{"formula": "the gas-phase dissociation RuH2F2 → RuH2F + F", "xc": "ωB97M-V//ωB97X-D3(BJ)", "remark": "not checked against measurements; a species has a lower, rearranged form", "bond dissociation energy at 0 K [eV]": 4.72}
{"formula": "reaction Co(iPr-dad)* → Co(CH3CH(CH3)NCHCNCH(CH3)CH3)* + H* on Si-terminated CoSi2(111)", "case": "iPr-dad: 1,4-diisopropyl-1,4-diazabutadiene", "xc": "harmonic transition-state theory on r2SCAN+rVV10//rev-vdW-DF2", "remark": "the same calculation in rev-vdW-DF2 missed its lab check on barriers; the barrier may be too low, as DFT didn't follow the whole path", "log10 of the forward rate constant in s⁻¹ (200 °C)": 5.4, "log10 of the forward rate constant in s⁻¹ (300 °C)": 6.8, "log10 of the forward rate constant in s⁻¹ (400 °C)": 7.8, "log10 of the backward rate constant in s⁻¹ (300 °C, per site at unit coverages)": 1.0}
{"formula": "Si-N cleavage by F⁻(aq) + NH₄⁺(aq) in Si(NHSiH₃)₂F-NHSiH₃ (SiN cluster model)", "case": "associative mechanism, 3 additional explicit waters, preformed etchant complex at 1 mol/L", "xc": "ωB97M-V/SMD//B3LYP-D4", "remark": "this method missed its lab check; ωB97M-V's Si-N barriers are far below those from measured etch rates", "Gibbs energy barrier at 25 °C (largest rise from the reactants or any minimum reached first) [kJ/mol]": 42.7, "log10 of the Eyring rate per bond in s⁻¹ (25 °C, 1 mol/L of preassociated etchant)": 5.3}
{"formula": "3C-SiC", "sg": "F-43m", "case": "vacancy of Si, 3C polytype, charge -1, spin 3/2, about Td symmetry, nucleus: C with 3 Si at 1.83 Å, with the most spin, mean of 4 alike", "xc": "PBEsol on HSE06 geometries", "isotropic ¹³C hyperfine coupling a [MHz]": 37.6, "axial ¹³C hyperfine coupling b (A∥ = a + 2b) [MHz]": 15.5, "net spin on the atom (in its Voronoi cell) [electrons]": 0.549}
{"formula": "hydroxylated monoclinic HfO2(-111), with 2.3 terminal OH and 2.3 bridging OH per nm²", "case": "surface Hf atom (bonded to 6 O, and to N of the adsorbate; 1.8 Å below the adsorbate-free surface's top heavy atom; one of 2 alike) beside the adsorbed product of the step O-Hf(NMe2)3* + O3 → O-Hf(NMe2)2(NMeCH2-OOOH)* (earlier: Hf(NMe2)4 binds at O-H and loses NMe2 as HNMe2), coverage 0.76 per nm²", "xc": "PBEsol ΔSCF on r2SCAN+rVV10 geometries", "remark": "its lab check passed, but had no case like this; its calibration, in a metal, may not carry over; the product may have lower forms; less sure for a transition metal in a compound", "core-level Hf 4f7/2 binding energy (from the vacuum level of the adsorbate-free surface, calibrated to one measured line) [eV]": 20.99}
{"formula": "gas-phase dissociative ionization e⁻ + TiEtCl3 → TiEtCl2⁺ + Cl + 2 e⁻", "xc": "PBE0-D3(BJ)//ωB97X-D3(BJ)", "remark": "not checked against measurements", "thermochemical threshold energy at 0 K [eV]": 11.77}
{"formula": "the Si adatom on Si-terminated MnP-type IrSi(011)", "case": "ideal cut, lowest-energy termination", "xc": "DFT-PBEsol", "remark": "the same calculation in r2SCAN missed its lab check on pure metals' adatoms; the perfect crystal would probably distort at 0 K; the crystal distorts easily, so it may depend on the cell", "migration barrier (along [100]) [eV]": 1.47, "migration barrier (across [100]) [eV]": 0.54}
{"formula": "amorphous oxide of In and Ga in the atomic ratio 1:2", "case": "O atom (bonded to 3 Ga; 3.21 Å from the defect) at interstitial H (charge -1; as a hydroxyl; nearest metals Ga at 2.5 Å, In at 2.6 Å, Ga at 2.6 Å, In at 2.8 Å and Ga at 2.9 Å)", "xc": "HSE06 on r2SCAN geometries", "remark": "such values missed their lab check; a learned potential made the glass; metals trap two of the electrons, and in HSE06 such forms are almost never as stable as charge +1; includes a lasting rearrangement of the glass", "quadrupole coupling C_Q of ¹⁷O [MHz]": 3.64}
{"formula": "gas-phase dissociative electron attachment e⁻ + SiMeCl → SiCl + CH3⁻", "xc": "ωB97M-V//ωB97X-D3(BJ)", "remark": "not checked against measurements", "thermochemical threshold energy at 0 K [eV]": 3.15}
{"formula": "alpha-quartz SiO2", "sg": "P3221", "case": "interstitial Si, charge +4, atom: Si with 4 O at 1.56 to 1.75 Å and 1 Si at 2.62 Å, part of the defect", "xc": "HSE06 ΔSCF on r2SCAN geometries", "remark": "such values missed their lab check; an unsure alignment; the frozen core may make Si's shifts 10 to 20% too large", "core-level Si 2p binding-energy shift (relative to the perfect crystal) [eV]": 4.71}
{"formula": "TiN", "sg": "#225", "case": "substitutional gold impurity at the titanium site", "xc": "optB86b-vdW on r2SCAN geometries", "remark": "not checked against measurements", "solution energy (against bulk Au and bulk Ti) [eV]": 8.38}
{"formula": "gas-phase reaction MoF5(NEtMe) → MoF5 + NEtMe", "xc": "a collision-limit estimate on r2SCAN-D4//PBE0-D3(BJ)", "remark": "not checked against measurements", "log10 of an upper bound on the high-pressure rate constant in s⁻¹ (200 °C)": -4.4, "log10 of an upper bound on the high-pressure rate constant in s⁻¹ (300 °C)": -0.2, "log10 of an upper bound on the high-pressure rate constant in s⁻¹ (400 °C)": 2.8}
{"formula": "amorphous InGaZnO4 of low density (5.24 g/cm³)", "case": "In atom (bonded to 6 O; 3.96 Å from the defect) at interstitial H (charge -1; as a hydroxyl; nearest metals Zn at 2.5 Å, Ga at 2.5 Å, In at 2.6 Å, In at 2.7 Å and Zn at 3.0 Å)", "xc": "HSE06 on r2SCAN geometries", "remark": "such values missed their lab check, which had only other elements; a learned potential made the glass; metals trap two of the electrons, and in HSE06 such forms are almost never as stable as charge +1; includes a lasting rearrangement of the glass", "quadrupole coupling C_Q of ¹¹⁵In [MHz]": -249}
{"formula": "gaseous AsFBr", "case": "name: bromofluoroarsenic", "xc": "PBE0-D3(BJ)//ωB97X-D3(BJ)", "remark": "not checked against measurements; a ground state's spin is unsure", "adiabatic electron affinity [eV]": 1.46, "anion vertical detachment energy [eV]": 1.62}
{"formula": "gaseous EtCOMe", "case": "name: 2-butanone", "xc": "ωB97X-D3(BJ)", "least positive Hirshfeld charge on one CH3 group [e]": 0.02, "most positive Hirshfeld charge on one CH3 group [e]": 0.06, "Hirshfeld charge on the CH2 group [e]": 0.03, "Hirshfeld charge on the C atom that bears no H [e]": 0.15, "Hirshfeld charge on the O atom [e]": -0.26}
{"formula": "m-phase HfO₂(010) film between TiN(001) contacts", "case": "Ti atom (bonded to 6 N at 1.90 to 2.33 Å; bonded to the added N; in the electrode's outer plane) at N on O's site (2.1 Å into the monoclinic HfO2(010) from the electrode's outer plane) in a stack", "xc": "r2SCAN ΔSCF", "remark": "atoms' shifts narrowly missed their lab check; one small model of the interface; the stack has a lower, rebuilt form; includes a wider rearrangement of the stack; atoms move off their sites", "core-level Ti 2p binding-energy shift (relative to the same atom without the defect) [eV]": 0.43}